Relaxed structures from a DFT study of these cases:
- a 2-atom Rh cluster on bare IrO2(110)
- a single Rh adatom on bare IrO2(110)
- a 3-atom Rh cluster on bare IrO2(110)
- a 4-atom Rh cluster on bare IrO2(110)
- a 5-atom Rh cluster on bare IrO2(110)
- a 6-atom Rh cluster on bare IrO2(110)

They can include metastable forms and reference structures, such as a clean host or a free molecule. Learned potentials proposed many of the starting structures, and made any amorphous part.

A slab (Ir36O72Rh, net moment 1.6 μB), relaxed in r2SCAN+rVV10 with the first 36 atoms held:
109
Lattice="11.395 0 0 -4.3741 10.5221 0 0 0 27.2" pbc="T T F"
O 0 0 2
O 8.767 1.754 2
O 6.139 3.507 2
O 3.51 5.261 2
O 0.882 7.015 2
O -1.746 8.768 2
O 2.398 0.748 3.21
Ir 4.383 0.877 3.21
Ir 10.081 0.877 3.21
O 6.369 1.006 3.21
O -0.23 2.501 3.21
Ir 1.755 2.63 3.21
Ir 7.453 2.63 3.21
O 3.741 2.76 3.21
O 8.536 4.255 3.21
Ir -0.873 4.384 3.21
Ir 4.824 4.384 3.21
O 1.112 4.514 3.21
O 5.908 6.008 3.21
Ir 2.196 6.138 3.21
Ir 7.894 6.138 3.21
O -1.516 6.267 3.21
O 3.28 7.762 3.21
Ir -0.432 7.892 3.21
Ir 5.266 7.892 3.21
O 7.251 8.021 3.21
O 0.652 9.516 3.21
Ir -3.06 9.645 3.21
Ir 2.638 9.645 3.21
O 4.623 9.775 3.21
O 0 0 4.419
O 8.767 1.754 4.419
O 6.139 3.507 4.419
O 3.51 5.261 4.419
O 0.882 7.015 4.419
O -1.746 8.768 4.419
O 4.237 0.657 5.118
O 1.627 2.444 5.124
O -1.02 4.176 5.124
O 7.752 5.925 5.126
O 5.13 7.677 5.124
O 2.516 9.455 5.124
O 6.73 1.554 6.269
Ir 3.03 1.679 6.335
O 4.108 3.303 6.267
Ir 0.39 3.437 6.337
O 1.476 5.061 6.266
Ir 9.157 5.189 6.345
O -1.154 6.813 6.273
Ir 6.533 6.939 6.345
O 7.617 8.564 6.274
Ir 3.906 8.694 6.337
O 4.989 10.319 6.265
Ir 1.27 10.457 6.334
O 1.936 0.056 6.439
Ir 8.716 1.677 6.368
Ir 6.089 3.432 6.37
Ir 3.46 5.184 6.368
Ir 0.83 6.939 6.363
O 2.818 7.069 6.449
Ir -1.796 8.693 6.372
O 0.191 8.824 6.44
Ir 6.972 10.444 6.363
O -0.692 1.808 6.451
O 8.074 3.561 6.454
O 5.446 5.314 6.454
O 4.398 0.897 7.548
O 1.81 2.714 7.546
O 2.693 9.726 7.545
O -0.828 4.453 7.56
O 7.94 6.206 7.572
O 5.311 7.957 7.56
O 8.644 1.581 8.319
O 6.021 3.33 8.325
O 3.399 5.081 8.319
O 0.763 6.814 8.31
O -1.864 8.591 8.334
O 6.883 10.335 8.31
Ir 1.631 2.466 9.443
Ir 2.535 9.467 9.442
O 2.251 0.593 9.456
Ir 4.252 0.678 9.549
Ir 9.958 0.709 9.548
O -0.349 2.338 9.498
O 8.416 4.078 9.52
Ir -0.998 4.214 9.462
O 5.792 5.828 9.52
Ir 2.09 5.959 9.548
Ir 7.774 5.957 9.478
O 3.176 7.589 9.496
Ir -0.517 7.703 9.541
Ir 5.158 7.709 9.462
O 0.567 9.321 9.455
Ir -3.202 9.492 9.541
O 6.241 0.817 9.637
Ir 7.328 2.448 9.558
O 3.616 2.569 9.636
Ir 4.705 4.198 9.558
O 0.992 4.345 9.617
O 4.514 9.598 9.617
O -1.637 6.095 9.656
O 7.139 7.841 9.657
O 8.668 1.605 10.717
O 6.032 3.347 10.728
O 3.411 5.112 10.717
O 0.805 6.882 10.716
O 6.93 10.401 10.716
O -1.756 8.754 10.792
Rh -0.806 10.218 11.693

A slab (Ir36O72Rh, net moment 0.9 μB), relaxed in r2SCAN+rVV10 with the first 36 atoms held:
109
Lattice="11.395 0 0 -4.3741 10.5221 0 0 0 27.2" pbc="T T F"
O 0 0 2
O 8.767 1.754 2
O 6.139 3.507 2
O 3.51 5.261 2
O 0.882 7.015 2
O -1.746 8.768 2
O 2.398 0.748 3.21
Ir 4.383 0.877 3.21
Ir 10.081 0.877 3.21
O 6.369 1.006 3.21
O -0.23 2.501 3.21
Ir 1.755 2.63 3.21
Ir 7.453 2.63 3.21
O 3.741 2.76 3.21
O 8.536 4.255 3.21
Ir -0.873 4.384 3.21
Ir 4.824 4.384 3.21
O 1.112 4.514 3.21
O 5.908 6.008 3.21
Ir 2.196 6.138 3.21
Ir 7.894 6.138 3.21
O -1.516 6.267 3.21
O 3.28 7.762 3.21
Ir -0.432 7.892 3.21
Ir 5.266 7.892 3.21
O 7.251 8.021 3.21
O 0.652 9.516 3.21
Ir -3.06 9.645 3.21
Ir 2.638 9.645 3.21
O 4.623 9.775 3.21
O 0 0 4.419
O 8.767 1.754 4.419
O 6.139 3.507 4.419
O 3.51 5.261 4.419
O 0.882 7.015 4.419
O -1.746 8.768 4.419
O 4.232 0.65 5.117
O 1.624 2.441 5.123
O -1.023 4.172 5.123
O 7.748 5.919 5.125
O 5.127 7.672 5.123
O 2.513 9.451 5.123
O 6.732 1.557 6.27
Ir 3.032 1.683 6.334
O 4.11 3.307 6.269
Ir 0.393 3.441 6.336
O 1.478 5.065 6.268
Ir 9.159 5.193 6.344
O -1.152 6.817 6.275
Ir 6.536 6.943 6.344
O 7.62 8.568 6.276
Ir 3.909 8.698 6.336
O 4.992 10.323 6.267
Ir 1.272 10.461 6.334
O 1.94 0.061 6.438
Ir 8.718 1.682 6.368
O -0.689 1.813 6.447
Ir 6.091 3.436 6.37
Ir 3.463 5.189 6.368
Ir 0.832 6.944 6.363
O 2.821 7.074 6.446
Ir -1.793 8.697 6.373
O 0.194 8.829 6.438
Ir 6.974 10.449 6.363
O 8.077 3.566 6.451
O 5.449 5.319 6.451
O 4.403 0.905 7.549
O 1.82 2.73 7.545
O 2.704 9.742 7.544
O -0.819 4.467 7.558
O 7.949 6.22 7.571
O 5.321 7.973 7.558
O 8.651 1.59 8.319
O 6.026 3.338 8.325
O 3.404 5.091 8.319
O 0.769 6.824 8.31
O -1.858 8.601 8.336
O 6.889 10.344 8.31
Ir 1.637 2.476 9.441
Ir 2.541 9.477 9.44
O 2.258 0.603 9.454
Ir 4.258 0.688 9.549
Ir 9.964 0.719 9.547
O -0.343 2.347 9.491
O 8.422 4.087 9.511
Ir -0.993 4.223 9.459
O 5.798 5.838 9.512
Ir 2.096 5.969 9.547
Ir 7.78 5.967 9.477
O 3.182 7.599 9.49
Ir -0.51 7.713 9.54
Ir 5.163 7.718 9.459
O 0.573 9.331 9.452
Ir -3.196 9.502 9.54
O 6.248 0.828 9.633
Ir 7.335 2.458 9.556
O 3.623 2.579 9.632
Ir 4.711 4.208 9.556
O 0.998 4.355 9.613
O 4.521 9.608 9.614
O -1.631 6.104 9.654
O 7.145 7.851 9.655
O 8.675 1.616 10.717
O 6.04 3.36 10.727
O 3.419 5.123 10.716
O 0.812 6.894 10.715
O 6.937 10.411 10.715
O -1.751 8.762 10.792
Rh -0.797 10.226 11.691

A slab (Ir36O72Rh, net moment 1.4 μB), relaxed in RPBE with the first 36 atoms held:
109
Lattice="11.395 0 0 -4.3741 10.5221 0 0 0 27.2" pbc="T T F"
O 0 0 2
O 8.767 1.754 2
O 6.139 3.507 2
O 3.51 5.261 2
O 0.882 7.015 2
O -1.746 8.768 2
O 2.398 0.748 3.21
Ir 4.383 0.877 3.21
Ir 10.081 0.877 3.21
O 6.369 1.006 3.21
O -0.23 2.501 3.21
Ir 1.755 2.63 3.21
Ir 7.453 2.63 3.21
O 3.741 2.76 3.21
O 8.536 4.255 3.21
Ir -0.873 4.384 3.21
Ir 4.824 4.384 3.21
O 1.112 4.514 3.21
O 5.908 6.008 3.21
Ir 2.196 6.138 3.21
Ir 7.894 6.138 3.21
O -1.516 6.267 3.21
O 3.28 7.762 3.21
Ir -0.432 7.892 3.21
Ir 5.266 7.892 3.21
O 7.251 8.021 3.21
O 0.652 9.516 3.21
Ir -3.06 9.645 3.21
Ir 2.638 9.645 3.21
O 4.623 9.775 3.21
O 0 0 4.419
O 8.767 1.754 4.419
O 6.139 3.507 4.419
O 3.51 5.261 4.419
O 0.882 7.015 4.419
O -1.746 8.768 4.419
O 4.232 0.65 5.174
O 1.624 2.437 5.18
O -1.018 4.18 5.179
O 7.751 5.924 5.183
O 5.132 7.679 5.179
O 2.51 9.45 5.179
O 6.741 1.571 6.338
O 4.12 3.32 6.339
O 1.485 5.079 6.336
O -1.144 6.83 6.347
O 7.628 8.58 6.347
O 5.001 10.335 6.337
Ir 3.044 1.699 6.423
Ir 8.73 1.697 6.438
Ir 0.402 3.457 6.423
Ir 6.103 3.453 6.44
Ir 3.472 5.205 6.438
Ir 9.168 5.208 6.433
Ir 0.842 6.961 6.431
Ir 6.546 6.958 6.433
Ir -1.783 8.713 6.443
Ir 3.919 8.713 6.423
Ir 1.283 10.478 6.423
Ir 6.986 10.464 6.432
O 1.952 0.078 6.517
O -0.677 1.83 6.525
O 8.089 3.583 6.53
O 5.46 5.337 6.529
O 2.831 7.092 6.525
O 0.204 8.847 6.516
O 4.413 0.92 7.681
O 1.829 2.748 7.669
O -0.813 4.477 7.688
O 7.955 6.229 7.702
O 5.328 7.982 7.688
O 2.717 9.758 7.668
O 8.674 1.624 8.444
O 3.427 5.125 8.444
O 0.788 6.86 8.435
O 6.914 10.375 8.435
O 6.049 3.373 8.451
O -1.84 8.628 8.463
O 2.284 0.645 9.633
Ir 1.666 2.519 9.614
Ir -0.965 4.266 9.643
Ir 5.192 7.761 9.643
O 0.601 9.372 9.632
Ir 2.569 9.52 9.614
Ir 9.993 0.761 9.723
O -0.313 2.39 9.694
Ir 7.361 2.499 9.732
O 8.451 4.13 9.719
Ir 4.739 4.25 9.733
O 5.826 5.881 9.719
Ir 2.123 6.012 9.722
Ir 7.808 6.009 9.664
O 3.21 7.643 9.694
Ir -0.483 7.754 9.718
Ir -3.168 9.544 9.718
Ir 4.282 0.724 9.754
O 6.273 0.866 9.841
O 3.648 2.617 9.841
O 1.023 4.393 9.824
O 4.546 9.646 9.825
O -1.606 6.144 9.876
O 7.172 7.89 9.876
O 8.703 1.657 10.924
O 6.068 3.402 10.936
O 3.446 5.165 10.924
O 0.838 6.933 10.925
O 6.962 10.45 10.926
O -1.722 8.806 11.014
Rh -0.761 10.265 11.949

A slab (Ir36O72Rh, net moment 1.2 μB), relaxed in PBEsol with the first 36 atoms held:
109
Lattice="11.395 0 0 -4.3741 10.5221 0 0 0 27.2" pbc="T T F"
O 0 0 2
O 8.767 1.754 2
O 6.139 3.507 2
O 3.51 5.261 2
O 0.882 7.015 2
O -1.746 8.768 2
O 2.398 0.748 3.21
Ir 4.383 0.877 3.21
Ir 10.081 0.877 3.21
O 6.369 1.006 3.21
O -0.23 2.501 3.21
Ir 1.755 2.63 3.21
Ir 7.453 2.63 3.21
O 3.741 2.76 3.21
O 8.536 4.255 3.21
Ir -0.873 4.384 3.21
Ir 4.824 4.384 3.21
O 1.112 4.514 3.21
O 5.908 6.008 3.21
Ir 2.196 6.138 3.21
Ir 7.894 6.138 3.21
O -1.516 6.267 3.21
O 3.28 7.762 3.21
Ir -0.432 7.892 3.21
Ir 5.266 7.892 3.21
O 7.251 8.021 3.21
O 0.652 9.516 3.21
Ir -3.06 9.645 3.21
Ir 2.638 9.645 3.21
O 4.623 9.775 3.21
O 0 0 4.419
O 8.767 1.754 4.419
O 6.139 3.507 4.419
O 3.51 5.261 4.419
O 0.882 7.015 4.419
O -1.746 8.768 4.419
O 4.219 0.631 5.131
O 1.613 2.42 5.136
O -1.032 4.159 5.135
O 7.737 5.903 5.138
O 5.118 7.658 5.135
O 2.498 9.434 5.136
O 6.733 1.56 6.269
Ir 3.032 1.685 6.339
O 4.113 3.309 6.269
Ir 0.392 3.442 6.339
O 1.479 5.068 6.265
Ir 9.159 5.194 6.347
O -1.151 6.819 6.275
Ir 6.536 6.944 6.347
O 7.621 8.569 6.275
Ir 3.909 8.698 6.339
O 4.994 10.325 6.266
Ir 1.274 10.461 6.338
O 1.939 0.059 6.447
Ir 8.72 1.683 6.37
Ir 6.093 3.439 6.371
Ir 3.463 5.19 6.37
Ir 0.833 6.946 6.365
Ir -1.793 8.698 6.375
O 0.193 8.828 6.446
Ir 6.976 10.45 6.365
O -0.689 1.812 6.456
O 8.077 3.565 6.46
O 5.448 5.319 6.459
O 2.82 7.074 6.456
O 1.823 2.742 7.541
O 2.714 9.75 7.541
O 4.402 0.903 7.554
O -0.817 4.472 7.556
O 7.949 6.22 7.568
O 5.324 7.977 7.556
O 8.656 1.599 8.323
O 6.032 3.348 8.328
O 3.411 5.099 8.323
O 0.773 6.832 8.314
O -1.856 8.603 8.34
O 6.894 10.351 8.314
Ir 1.641 2.482 9.447
Ir 2.544 9.482 9.446
O 2.257 0.616 9.468
Ir 9.968 0.724 9.548
O -0.335 2.359 9.531
Ir -0.989 4.229 9.47
Ir 2.099 5.975 9.548
Ir 7.784 5.972 9.487
O 3.19 7.611 9.53
Ir -0.508 7.717 9.544
Ir 5.167 7.725 9.47
O 0.585 9.336 9.466
Ir -3.193 9.507 9.544
Ir 4.261 0.692 9.561
O 6.246 0.828 9.643
Ir 7.338 2.464 9.558
O 3.624 2.578 9.642
O 8.43 4.099 9.552
Ir 4.715 4.214 9.558
O 0.998 4.355 9.627
O 5.805 5.85 9.552
O 4.52 9.608 9.627
O -1.631 6.105 9.67
O 7.145 7.851 9.67
O 8.672 1.612 10.712
O 6.04 3.36 10.723
O 3.416 5.12 10.711
O 0.811 6.888 10.713
O 6.931 10.407 10.713
O -1.747 8.769 10.782
Rh -0.801 10.214 11.666

A slab (Ir36O72Rh2, net moment 1.2 μB), relaxed in r2SCAN+rVV10 with the first 36 atoms held:
110
Lattice="11.395 0 0 -4.3741 10.5221 0 0 0 27.2" pbc="T T F"
O 0 0 2
O 8.767 1.754 2
O 6.139 3.507 2
O 3.51 5.261 2
O 0.882 7.015 2
O -1.746 8.768 2
O 2.398 0.748 3.21
Ir 4.383 0.877 3.21
Ir 10.081 0.877 3.21
O 6.369 1.006 3.21
O -0.23 2.501 3.21
Ir 1.755 2.63 3.21
Ir 7.453 2.63 3.21
O 3.741 2.76 3.21
O 8.536 4.255 3.21
Ir -0.873 4.384 3.21
Ir 4.824 4.384 3.21
O 1.112 4.514 3.21
O 5.908 6.008 3.21
Ir 2.196 6.138 3.21
Ir 7.894 6.138 3.21
O -1.516 6.267 3.21
O 3.28 7.762 3.21
Ir -0.432 7.892 3.21
Ir 5.266 7.892 3.21
O 7.251 8.021 3.21
O 0.652 9.516 3.21
Ir -3.06 9.645 3.21
Ir 2.638 9.645 3.21
O 4.623 9.775 3.21
O 0 0 4.419
O 8.767 1.754 4.419
O 6.139 3.507 4.419
O 3.51 5.261 4.419
O 0.882 7.015 4.419
O -1.746 8.768 4.419
O 4.531 1.111 5.129
O 1.915 2.857 5.129
O -0.731 4.572 5.125
O 8.035 6.342 5.12
O 5.4 8.1 5.12
O 2.757 9.849 5.125
Ir 5.745 0.083 6.346
O 2.039 0.21 6.276
O -0.586 1.959 6.268
Ir 0.5 3.583 6.346
O 8.176 3.713 6.267
Ir -2.139 5.334 6.332
O 5.547 5.467 6.269
Ir 6.628 7.086 6.333
O 2.918 7.221 6.267
Ir 4.001 8.841 6.332
O 0.287 8.98 6.268
Ir 0.054 0.08 6.362
Ir 3.123 1.834 6.354
Ir 8.825 1.834 6.367
Ir 6.194 3.587 6.371
Ir 3.563 5.342 6.371
O -1.051 6.962 6.439
Ir 0.934 7.099 6.367
O 7.716 8.717 6.409
Ir -1.692 8.849 6.362
O 5.086 10.47 6.439
O 6.836 1.704 6.457
O 4.208 3.46 6.46
O 1.577 5.213 6.457
O 7.883 6.095 7.538
O 5.23 7.865 7.538
O 4.34 0.813 7.58
O 1.713 2.566 7.58
O -0.926 4.304 7.558
O 2.584 9.566 7.558
O 0.122 0.229 8.31
O 8.903 1.971 8.32
O 6.266 3.697 8.326
O 3.636 5.452 8.326
O 1.03 7.224 8.32
O -1.582 8.969 8.31
O 7.372 8.202 9.128
Ir 4.5 1.061 9.488
O 6.484 1.182 9.496
Ir 1.881 2.808 9.488
O 3.864 2.945 9.511
Ir -0.753 4.55 9.459
O 1.231 4.688 9.496
Ir 8.017 6.349 9.523
O -1.381 6.425 9.462
Ir 5.414 8.086 9.523
Ir -2.943 9.821 9.485
Ir 2.744 9.819 9.459
O 4.716 9.96 9.462
Ir 10.16 1.056 9.555
Ir 7.568 2.818 9.563
Ir 4.95 4.573 9.559
O 6.04 6.205 9.629
Ir 2.325 6.316 9.563
Ir -0.297 8.033 9.555
O 2.52 0.93 9.72
O -0.109 2.672 9.68
O 8.654 4.451 9.685
O 3.416 7.946 9.685
O 0.763 9.693 9.68
O 8.843 1.878 10.731
O 6.235 3.661 10.73
O 3.615 5.409 10.73
O 0.968 7.133 10.731
O -1.779 8.808 10.792
O -4.325 10.507 10.792
Rh -2.969 7.529 11.651
Rh 6.345 8.917 11.651

A slab (Ir36O72Rh2, net moment 3.8 μB), relaxed in r2SCAN+rVV10 with the first 36 atoms held:
110
Lattice="11.395 0 0 -4.3741 10.5221 0 0 0 27.2" pbc="T T F"
O 0 0 2
O 8.767 1.754 2
O 6.139 3.507 2
O 3.51 5.261 2
O 0.882 7.015 2
O -1.746 8.768 2
O 2.398 0.748 3.21
Ir 4.383 0.877 3.21
Ir 10.081 0.877 3.21
O 6.369 1.006 3.21
O -0.23 2.501 3.21
Ir 1.755 2.63 3.21
Ir 7.453 2.63 3.21
O 3.741 2.76 3.21
O 8.536 4.255 3.21
Ir -0.873 4.384 3.21
Ir 4.824 4.384 3.21
O 1.112 4.514 3.21
O 5.908 6.008 3.21
Ir 2.196 6.138 3.21
Ir 7.894 6.138 3.21
O -1.516 6.267 3.21
O 3.28 7.762 3.21
Ir -0.432 7.892 3.21
Ir 5.266 7.892 3.21
O 7.251 8.021 3.21
O 0.652 9.516 3.21
Ir -3.06 9.645 3.21
Ir 2.638 9.645 3.21
O 4.623 9.775 3.21
O 0 0 4.419
O 8.767 1.754 4.419
O 6.139 3.507 4.419
O 3.51 5.261 4.419
O 0.882 7.015 4.419
O -1.746 8.768 4.419
O 4.242 0.667 5.124
O 1.616 2.419 5.124
O -1.007 4.184 5.123
O 7.758 5.937 5.123
O 5.132 7.688 5.123
O 2.504 9.445 5.123
O 6.749 1.57 6.274
Ir 3.035 1.703 6.342
O 4.118 3.326 6.272
Ir 0.407 3.455 6.34
O 1.487 5.081 6.274
Ir 9.171 5.207 6.34
O -1.143 6.833 6.278
Ir 6.542 6.958 6.342
O 7.626 8.584 6.283
Ir 3.916 8.714 6.34
O 5.003 10.336 6.278
Ir 1.288 10.47 6.339
O 1.95 0.077 6.447
Ir 8.735 1.694 6.365
O -0.675 1.829 6.442
Ir 6.103 3.45 6.365
O 8.091 3.58 6.44
Ir 3.471 5.206 6.365
O 5.458 5.334 6.438
Ir 0.839 6.963 6.365
O 2.828 7.091 6.44
Ir -1.785 8.714 6.367
O 0.201 8.847 6.442
Ir 6.986 10.465 6.367
O 4.46 0.983 7.558
O 1.824 2.742 7.558
O -0.802 4.494 7.556
O 7.956 6.229 7.561
O 5.325 7.984 7.561
O 2.712 9.753 7.556
O 8.68 1.617 8.321
O 6.05 3.374 8.317
O 3.422 5.128 8.317
O 0.79 6.882 8.321
O -1.834 8.631 8.329
O 6.928 10.388 8.329
Ir 4.288 0.736 9.461
O -0.326 2.366 9.539
Ir 1.661 2.489 9.461
Ir 7.352 2.491 9.549
O 8.446 4.112 9.508
Ir -0.968 4.238 9.457
Ir 4.731 4.243 9.543
O 5.814 5.868 9.505
Ir 2.106 5.992 9.549
Ir 7.797 5.991 9.462
O 3.183 7.624 9.508
Ir 5.167 7.746 9.462
O 0.563 9.376 9.539
Ir -3.154 9.504 9.532
Ir 2.539 9.501 9.457
O 2.315 0.624 9.561
Ir 9.95 0.757 9.562
O 6.276 0.865 9.598
O 3.649 2.623 9.586
O 1.017 4.374 9.597
O -1.606 6.118 9.626
Ir -0.493 7.726 9.562
O 4.52 9.634 9.627
O 7.145 7.862 9.661
O 8.672 1.645 10.732
O 6.058 3.391 10.711
O 3.434 5.142 10.711
O 0.818 6.886 10.731
O -1.823 8.64 10.791
O 6.933 10.401 10.79
Rh -3.123 9.557 12.039
Rh -3.104 9.639 14.278

A slab (Ir36O72Rh2), relaxed in RPBE with the first 36 atoms held:
110
Lattice="11.395 0 0 -4.3741 10.5221 0 0 0 27.2" pbc="T T F"
O 0 0 2
O 8.767 1.754 2
O 6.139 3.507 2
O 3.51 5.261 2
O 0.882 7.015 2
O -1.746 8.768 2
O 2.398 0.748 3.21
Ir 4.383 0.877 3.21
Ir 10.081 0.877 3.21
O 6.369 1.006 3.21
O -0.23 2.501 3.21
Ir 1.755 2.63 3.21
Ir 7.453 2.63 3.21
O 3.741 2.76 3.21
O 8.536 4.255 3.21
Ir -0.873 4.384 3.21
Ir 4.824 4.384 3.21
O 1.112 4.514 3.21
O 5.908 6.008 3.21
Ir 2.196 6.138 3.21
Ir 7.894 6.138 3.21
O -1.516 6.267 3.21
O 3.28 7.762 3.21
Ir -0.432 7.892 3.21
Ir 5.266 7.892 3.21
O 7.251 8.021 3.21
O 0.652 9.516 3.21
Ir -3.06 9.645 3.21
Ir 2.638 9.645 3.21
O 4.623 9.775 3.21
O 0 0 4.419
O 8.767 1.754 4.419
O 6.139 3.507 4.419
O 3.51 5.261 4.419
O 0.882 7.015 4.419
O -1.746 8.768 4.419
O 4.524 1.1 5.185
O 1.908 2.846 5.185
O -0.731 4.574 5.18
O 8.039 6.351 5.176
O 5.406 8.107 5.176
O 2.759 9.849 5.18
O 2.03 0.196 6.347
O -0.593 1.945 6.338
O 8.167 3.697 6.333
O 5.537 5.452 6.333
O 2.907 7.207 6.333
O 0.277 8.967 6.338
Ir 0.044 0.063 6.431
Ir 5.733 0.068 6.433
Ir 3.111 1.817 6.442
Ir 8.815 1.815 6.434
Ir 0.49 3.566 6.433
Ir 6.182 3.57 6.44
Ir -2.151 5.317 6.417
Ir 3.551 5.325 6.44
Ir 0.92 7.083 6.434
Ir 6.614 7.067 6.419
Ir -1.705 8.833 6.431
Ir 3.989 8.823 6.417
O 6.825 1.685 6.535
O 4.196 3.442 6.538
O 1.564 5.195 6.535
O -1.065 6.944 6.514
O 7.703 8.698 6.489
O 5.075 10.45 6.514
O 4.334 0.805 7.709
O 1.708 2.558 7.709
O -0.932 4.29 7.678
O 7.869 6.07 7.657
O 5.212 7.843 7.657
O 2.573 9.555 7.678
O 0.103 0.193 8.435
O 8.879 1.928 8.445
O 1 7.186 8.445
O -1.608 8.938 8.435
O 6.238 3.652 8.452
O 3.606 5.408 8.452
O 7.341 8.155 9.308
Ir -0.783 4.497 9.632
O -1.412 6.374 9.64
Ir 2.707 9.771 9.633
O 4.682 9.912 9.641
Ir 4.463 1.011 9.674
Ir 10.13 1.006 9.73
O 6.449 1.134 9.705
Ir 1.848 2.756 9.674
Ir 7.538 2.772 9.739
O 3.832 2.897 9.72
Ir 4.921 4.528 9.733
O 1.2 4.636 9.704
Ir 2.294 6.271 9.738
Ir 7.989 6.301 9.703
Ir -0.332 7.986 9.73
Ir 5.38 8.042 9.703
Ir -2.977 9.77 9.663
O 6.009 6.16 9.809
O 2.487 0.88 9.939
O -0.137 2.623 9.898
O 8.629 4.403 9.878
O 3.382 7.904 9.878
O 0.729 9.648 9.898
O 8.811 1.826 10.938
O 6.212 3.627 10.937
O 3.592 5.373 10.936
O 0.932 7.083 10.938
O -1.816 8.75 11.01
O 7.031 10.45 11.01
Rh -3.009 7.449 11.903
Rh 6.287 8.85 11.904

A slab (Ir36O72Rh2), relaxed in PBEsol with the first 36 atoms held:
110
Lattice="11.395 0 0 -4.3741 10.5221 0 0 0 27.2" pbc="T T F"
O 0 0 2
O 8.767 1.754 2
O 6.139 3.507 2
O 3.51 5.261 2
O 0.882 7.015 2
O -1.746 8.768 2
O 2.398 0.748 3.21
Ir 4.383 0.877 3.21
Ir 10.081 0.877 3.21
O 6.369 1.006 3.21
O -0.23 2.501 3.21
Ir 1.755 2.63 3.21
Ir 7.453 2.63 3.21
O 3.741 2.76 3.21
O 8.536 4.255 3.21
Ir -0.873 4.384 3.21
Ir 4.824 4.384 3.21
O 1.112 4.514 3.21
O 5.908 6.008 3.21
Ir 2.196 6.138 3.21
Ir 7.894 6.138 3.21
O -1.516 6.267 3.21
O 3.28 7.762 3.21
Ir -0.432 7.892 3.21
Ir 5.266 7.892 3.21
O 7.251 8.021 3.21
O 0.652 9.516 3.21
Ir -3.06 9.645 3.21
Ir 2.638 9.645 3.21
O 4.623 9.775 3.21
O 0 0 4.419
O 8.767 1.754 4.419
O 6.139 3.507 4.419
O 3.51 5.261 4.419
O 0.882 7.015 4.419
O -1.746 8.768 4.419
O 4.534 1.115 5.139
O 1.917 2.861 5.139
O -0.727 4.583 5.136
O 8.04 6.356 5.134
O 5.41 8.111 5.134
O 2.765 9.856 5.136
Ir 5.74 0.077 6.346
O 2.034 0.202 6.277
O -0.59 1.95 6.269
Ir 0.495 3.576 6.346
O 8.17 3.703 6.268
Ir -2.144 5.325 6.334
O 5.541 5.458 6.269
Ir 6.621 7.077 6.338
O 2.911 7.212 6.268
Ir 3.994 8.833 6.334
O 0.281 8.972 6.269
Ir 0.049 0.073 6.364
Ir 3.118 1.827 6.352
Ir 8.821 1.825 6.368
Ir 6.188 3.579 6.372
Ir 3.557 5.334 6.372
O -1.056 6.956 6.442
Ir 0.927 7.092 6.368
O 7.712 8.712 6.41
Ir -1.698 8.841 6.364
O 5.083 10.464 6.442
O 6.833 1.697 6.462
O 4.204 3.454 6.462
O 1.572 5.207 6.462
O -0.93 4.292 7.55
O 7.878 6.082 7.536
O 5.22 7.856 7.536
O 2.574 9.557 7.55
O 4.337 0.809 7.572
O 1.71 2.561 7.572
O 0.109 0.208 8.314
O 8.889 1.945 8.325
O 6.248 3.667 8.329
O 3.616 5.424 8.329
O 1.012 7.201 8.325
O -1.596 8.949 8.314
O 7.357 8.179 9.119
Ir 4.484 1.038 9.494
O 6.464 1.153 9.541
Ir 1.865 2.785 9.494
O 3.845 2.917 9.548
Ir -0.768 4.526 9.464
O 1.211 4.658 9.54
Ir 8.003 6.327 9.521
O -1.394 6.396 9.495
Ir 5.398 8.065 9.52
Ir -2.956 9.801 9.485
Ir 2.728 9.797 9.464
O 4.695 9.936 9.495
Ir 10.148 1.034 9.559
Ir 7.554 2.796 9.563
Ir 4.935 4.55 9.555
O 6.025 6.184 9.611
Ir 2.31 6.295 9.563
Ir -0.313 8.014 9.559
O 2.509 0.914 9.728
O -0.119 2.654 9.688
O 8.643 4.434 9.683
O 3.404 7.929 9.683
O 0.75 9.677 9.688
O 8.834 1.866 10.728
O 6.223 3.646 10.721
O 3.606 5.393 10.721
O 0.96 7.12 10.728
O -1.791 8.784 10.783
O -4.343 10.486 10.783
Rh -2.996 7.52 11.633
Rh 6.347 8.889 11.633
